First-principles data

amorphous In-Ga-Zn-O (In:Ga:Zn = 2:2:1), O atom (of a hydroxyl; neighbours Ga at 1.89 Å (which has 4 O), In at 2.17 Å (6 O); H at 0.994 Å; 0.99 Å from the defect) at interstitial H (charge +1; as a hydroxyl; nearest metals Ga at 2.4 Å, In at 2.5 Å, Ga at 2.7 Å, Ga at 2.8 Å and In at 3.2 Å), 1 eV broadening, energy scale calibrated to ZnO's measured peak | LAK with a full core hole on r²SCAN geometries (remark: such values missed their lab check; a learned potential made the glass) | O K-edge absorption onset at a cross section of 0.25 Mb: 533.52 eV | O K-edge XAS intensity-weighted average energy (IWAE, 528–548 eV): 539.65 eV | energy of the 1st of 2 peaks in the oxygen K-edge X-ray absorption spectrum: 536.8 eV | O K-edge NEXAFS peak energy (2nd peak out of 2): 539.4 eV
amorphous indium-gallium oxide (3:1 In:Ga), O atom (of those within 4 Å) whose 1s level changes most at an O vacancy (charge +2) | r²SCAN with a full core hole (remark: such values missed their lab check; a learned potential made the glass; some sites include a lasting rearrangement of the glass) | photon energy at which the O K-edge absorption cross-section rises to 0.25 Mb (mean of 16 sites, 1 eV broadening, calibrated on the experimental ZnO peak): 531.69 eV | lowest O K-edge XAS onset energy among 16 sites (at a cross section of 0.25 Mb, broadened by 1 eV, aligned to the experimental ZnO peak): 530.75 eV | max E_onset of the O K edge (16 sites, σ_abs = 0.25 Mb, broadening 1 eV, aligned to exp. ZnO peak): 532.43 eV | 1σ dispersion in the onset position of the oxygen K absorption edge over 16 sites: 0.44 eV | mean O K-edge leading-edge position at 0.25 Mb for the 5 sites with 2 In and 1 Ga in the first coordination shell (1 eV broadening, calibrated to the experimental ZnO peak position): 531.79 eV | mean O K-edge leading-edge position at 0.25 Mb for the 4 sites with 3 In and 1 Ga in the first coordination shell (1 eV broadening, calibrated to the experimental ZnO peak position): 531.91 eV
a-InGaZnO₄ (cooling rate 270 K/ps), O atom (neighbours Ga at 1.87 Å (which has 4 O), Ga at 1.88 Å (4 O), In at 2.20 Å (6 O)), defect-free, quenched sample 2, 1 eV broadening, energy scale calibrated to ZnO's measured peak | r²SCAN with half a core hole (remark: such values missed their lab check; a learned potential made the glass) | O K-edge absorption onset at a cross section of 0.25 Mb: 532.51 eV | O K-edge XAS intensity-weighted average energy (IWAE, 528–548 eV): 538.78 eV | energy of the 1st of 2 peaks in the oxygen K-edge X-ray absorption spectrum: 537.9 eV | O K-edge NEXAFS peak energy (2nd peak out of 2): 546.7 eV
amorphous In-Ga-Zn-O (In:Ga:Zn = 2:1:2), O atom (of those within 4 Å) whose 1s level changes most at an O vacancy (charge +2) | LAK with a full core hole on r²SCAN geometries (remark: such values missed their lab check; a learned potential made the glass; some sites include a lasting rearrangement of the glass) | photon energy at which the O K-edge absorption cross-section rises to 0.25 Mb (mean of 16 sites, 1 eV broadening, calibrated on the experimental ZnO peak): 531.49 eV | lowest O K-edge XAS onset energy among 16 sites (at a cross section of 0.25 Mb, broadened by 1 eV, aligned to the experimental ZnO peak): 529.94 eV | max E_onset of the O K edge (16 sites, σ_abs = 0.25 Mb, broadening 1 eV, aligned to exp. ZnO peak): 532.24 eV | 1σ dispersion in the onset position of the oxygen K absorption edge over 16 sites: 0.57 eV | centroid of the O K-edge X-ray absorption spectrum between 528 and 548 eV, broadened by 1 eV, aligned to the experimental peak of ZnO and averaged over 16 sites: 538.36 eV | spectral centre of mass of the O K-edge absorption (528 to 548 eV, 1 eV smearing, calibrated using the measured peak of ZnO, minimum among 16 sites): 538.02 eV
amorphous In-Ga-Zn-O (In:Ga:Zn = 1:2:1), O atom (neighbours Ga at 1.90 Å (which has 4 O), Zn at 1.99 Å (4 O), In at 2.13 Å (6 O), In at 2.20 Å (6 O)), defect-free, quenched sample 4, 1 eV broadening, energy scale calibrated to ZnO's measured peak | LAK with a full core hole on r²SCAN geometries (remark: such values missed their lab check; a learned potential made the glass) | O K-edge absorption onset at a cross section of 0.25 Mb: 532.75 eV | O K-edge XAS intensity-weighted average energy (IWAE, 528–548 eV): 538.58 eV | energy of the 1st of 2 peaks in the oxygen K-edge X-ray absorption spectrum: 534.7 eV | O K-edge NEXAFS peak energy (2nd peak out of 2): 538.1 eV
amorphous In-Ga-Zn-O (In:Ga:Zn = 5:1:6), O atom (neighbours In at 2.09 Å (which has 4 O), In at 2.15 Å (5 O), In at 2.21 Å (5 O), In at 2.44 Å (6 O); 1.77 Å from the defect) at an O vacancy (charge +2; the missing O was bonded to 4 In; nearest metals In at 1.7 Å, In at 2.1 Å, In at 2.3 Å, In at 2.5 Å and Zn at 3.2 Å), 1 eV broadening, energy scale calibrated to ZnO's measured peak | LAK with a full core hole on r²SCAN geometries (remark: such values missed their lab check; a learned potential made the glass; includes a lasting rearrangement of the glass) | O K-edge absorption onset at a cross section of 0.25 Mb: 531.17 eV | O K-edge XAS intensity-weighted average energy (IWAE, 528–548 eV): 538.24 eV | energy of the 1st of 4 peaks in the oxygen K-edge X-ray absorption spectrum: 532.7 eV | O K-edge NEXAFS peak energy (2nd peak out of 4): 537.5 eV | E_peak (O K-edge absorption, peak 3 of 4): 539.9 eV | O K-edge XANES peak energy (peak 4 of 4): 544.1 eV
amorphous indium-zinc oxide (1:1 In:Zn), O atom (neighbours Zn at 1.93 Å (which has 4 O), Zn at 1.96 Å (2 O), Zn at 1.97 Å (5 O), In at 2.12 Å (5 O); 3.06 Å from the defect) at an O vacancy (charge 0; the missing O was bonded to 1 In and 3 Zn; nearest metals Zn at 1.4 Å, Zn at 1.8 Å, Zn at 1.9 Å, In at 2.3 Å and Zn at 3.0 Å), 1 eV broadening, energy scale calibrated to ZnO's measured peak | LAK with a full core hole on r²SCAN geometries (remark: such values missed their lab check; a learned potential made the glass) | O K-edge absorption onset at a cross section of 0.25 Mb: 532.18 eV | O K-edge XAS intensity-weighted average energy (IWAE, 528–548 eV): 538.74 eV | energy of the 1st of 3 peaks in the oxygen K-edge X-ray absorption spectrum: 534.2 eV | O K-edge NEXAFS peak energy (2nd peak out of 3): 536.3 eV | E_peak (O K-edge absorption, peak 3 of 3): 545.3 eV
amorphous In-Ga-Zn-O (In:Ga:Zn = 4:1:1), O atom (of those within 4 Å) whose 1s level changes most at an O vacancy (charge +2) | r²SCAN with half a core hole (remark: such values missed their lab check; a learned potential made the glass; some sites include a lasting rearrangement of the glass) | arithmetic mean of the oxygen K-edge onsets of the 3 sites whose bonding environment is 3 In (defined at 0.25 Mb, 1 eV spectral broadening, energy axis calibrated with the measured ZnO peak): 530.81 eV | centroid of the O K-edge X-ray absorption spectrum between 528 and 548 eV, broadened by 1 eV, aligned to the experimental peak of ZnO and averaged over 16 sites: 538.50 eV | spectral centre of mass of the O K-edge absorption (528 to 548 eV, 1 eV smearing, calibrated using the measured peak of ZnO, minimum among 16 sites): 538.04 eV | spectral centre of mass of the O K-edge absorption (528 to 548 eV, 1 eV smearing, calibrated using the measured peak of ZnO, maximum among 16 sites): 539.17 eV | 1-sigma spread of the intensity-weighted mean energy of the O K-edge absorption over 16 sites: 0.32 eV | E_centroid (O K-edge XAS, 528–548 eV, 1 eV broadening, calibrated to expt. ZnO peak, avg. of the 3 sites bonded to 2 In + 1 Ga): 538.55 eV
amorphous In-Ga-Zn-O (In:Ga:Zn = 2:1:1), O atom (neighbours Zn at 1.89 Å (which has 4 O), Zn at 1.96 Å (4 O), In at 2.09 Å (5 O), Zn at 2.19 Å (5 O); 2.5 Å from the defect) at an O vacancy (charge +2; the missing O was bonded to 3 In and 1 Zn; nearest metals In at 2.1 Å, In at 2.4 Å, Zn at 2.5 Å, In at 2.8 Å and Zn at 3.1 Å), 1 eV broadening, energy scale calibrated to ZnO's measured peak | r²SCAN with a full core hole (remark: such values missed their lab check; a learned potential made the glass; includes a lasting rearrangement of the glass) | O K-edge absorption onset at a cross section of 0.25 Mb: 531.93 eV | O K-edge XAS intensity-weighted average energy (IWAE, 528–548 eV): 538.75 eV | energy of the 1st of 5 peaks in the oxygen K-edge X-ray absorption spectrum: 534.4 eV | O K-edge NEXAFS peak energy (2nd peak out of 5): 537.4 eV | E_peak (O K-edge absorption, peak 3 of 5): 540.7 eV | O K-edge XANES peak energy (peak 4 of 5): 544.6 eV
amorphous In-Ga-Zn-O (In:Ga:Zn = 1:1:4), O atom (neighbours Zn at 2.01 Å (which has 4 O), In at 2.15 Å (5 O), In at 2.16 Å (6 O), Zn at 2.18 Å (5 O)), defect-free, quenched sample 2, 1 eV broadening, energy scale calibrated to ZnO's measured peak | r²SCAN with a full core hole (remark: such values missed their lab check; a learned potential made the glass) | O K-edge absorption onset at a cross section of 0.25 Mb: 531.30 eV | O K-edge XAS intensity-weighted average energy (IWAE, 528–548 eV): 538.34 eV | energy of the 1st of 4 peaks in the oxygen K-edge X-ray absorption spectrum: 533.3 eV | O K-edge NEXAFS peak energy (2nd peak out of 4): 537.8 eV | E_peak (O K-edge absorption, peak 3 of 4): 540.3 eV | O K-edge XANES peak energy (peak 4 of 4): 544.6 eV
amorphous In-Ga-Zn-O (In:Ga:Zn = 1:3:2), O atom (neighbours Ga at 1.81 Å (which has 3 O), Ga at 1.90 Å (4 O), Zn at 2.09 Å (4 O); 2.7 Å from the defect) at an O vacancy (charge +2; the missing O was bonded to 2 Ga and 1 Zn; nearest metals Ga at 2.3 Å, Zn at 2.7 Å, Ga at 3.2 Å, Ga at 3.4 Å and Zn at 3.5 Å), 1 eV broadening, energy scale calibrated to ZnO's measured peak | r²SCAN with half a core hole (remark: such values missed their lab check; a learned potential made the glass) | O K-edge absorption onset at a cross section of 0.25 Mb: 531.72 eV | O K-edge XAS intensity-weighted average energy (IWAE, 528–548 eV): 538.58 eV | energy of the 1st of 2 peaks in the oxygen K-edge X-ray absorption spectrum: 535.6 eV | O K-edge NEXAFS peak energy (2nd peak out of 2): 544.8 eV
amorphous In-Zn oxide (In:Zn = 1:3), O atom (neighbours Zn at 1.92 Å (which has 4 O), Zn at 1.93 Å (4 O), Zn at 1.96 Å (4 O), Zn at 2.02 Å (5 O)), defect-free, quenched sample 1, 1 eV broadening, energy scale calibrated to ZnO's measured peak | r²SCAN with a full core hole (remark: such values missed their lab check; a learned potential made the glass) | O K-edge absorption onset at a cross section of 0.25 Mb: 532.32 eV | O K-edge XAS intensity-weighted average energy (IWAE, 528–548 eV): 538.92 eV | energy of the 1st of 3 peaks in the oxygen K-edge X-ray absorption spectrum: 534.3 eV | O K-edge NEXAFS peak energy (2nd peak out of 3): 536.4 eV | E_peak (O K-edge absorption, peak 3 of 3): 538.4 eV